Q: What does DFT (r2SCAN) give for diffusion of the pair of substitutional Cl and a vacancy on Al sites along the Σ5 (310)[001] symmetric tilt grain boundary in CsCl-type RhAl (remark: not checked against measurements)?
A: The segregation energy from the same defect in bulk RhAl (negative if bound) is -2.62 eV.